Computed values

With HISS, we obtain for Cs2P2SO5 [Imm2, No. 44] a calculated band gap of 6.28 eV.